Task: estimate the DFT-PBEsol result for Na_Ca in BaCaZnIn (F-43m, no. 216) (1 in every 8 substituted) (remark: doubtful).
Answer: ΔE_sub 0.8 eV

Task: estimate the PET-OMat-S+D3(BJ) (machine-learned potential) result for Y_Pt in half-Heusler TiPtGe (1 in every 8 substituted).
Answer: ΔE_sub 5.8 eV

Q: What does DFT (LDA) give for Ni_Ag in LaAgCdP2 (P3m1, no. 156) (1 in every 9 substituted) (remark: doubtful: it includes the strain energy of another functional's geometry)?
A: The ΔE_sub is 0.2 eV.

Q: What does DFT-PBEsol give for Se_Sb (site 2 of 2) in Ga6P3AsSb2 (P3m1, no. 156) (1 in every 6 substituted) (remark: doubtful)?
A: The ΔE_sub is -0.5 eV.

Q: What does PET-OMat-S (machine-learned potential) give for Bi_Sb (next to 2 Nb and 8 Ti) in Ti8Nb2CrSb5 (C2, no. 5) (1 in every 10 substituted)?
A: The ΔE_sub is 1.0 eV.

Task: estimate the DFT-r2SCAN result for Cr_Mo in gamma-Na2MoO4 (1 in every 4 substituted) (remark: doubtful).
Answer: ΔE_sub 1.0 eV

Q: What does DFT-HSE06 give for Ta substituting for Zr (8-fold site) in Mn5Si3-type Zr5Si3 (P63/mcm) (1 in 20)?
A: The ΔE_sub is 0.3 eV.

Q: What does PET-OMat-S (machine-learned potential) give for Ag_Ir in ScHfIr2 (P4/mmm, no. 123) (1 in every 16 substituted)?
A: The ΔE_sub is 1.6 eV.

Q: What does DFT (LDA) give for Ru substituting for Fe in FeAl2 (P4/mmm) (1 in 8) (remark: doubtful: it includes the strain energy of another functional's geometry)?
A: The ΔE_sub is -0.2 eV.

Task: estimate the optB86b-vdW result for Sb_Sn in ordered Pb4SnS2.5Se2.5 (P-1, no. 2) (1 in every 4 substituted) (remark: doubtful: it includes the strain energy of another functional's geometry).
Answer: ΔE_sub 1.0 eV

Q: What does DFT-PBEsol give for Ta_V in V3Te (Pm-3n, no. 223) (1 in every 24 substituted)?
A: The ΔE_sub is 0.6 eV.

Q: What does MACE-MPA-0 (machine-learned potential) give for P_S in Al2SSe2 (I41md, no. 109) (1 in every 6 substituted)?
A: The ΔE_sub is 2.0 eV.